Task: estimate the PBEsol result for Mn substituting for Ag (site 1 of 2) in Ag2GaSnSe4 (I-4) (1 in 10).
Answer: ΔE_sub -0.1 eV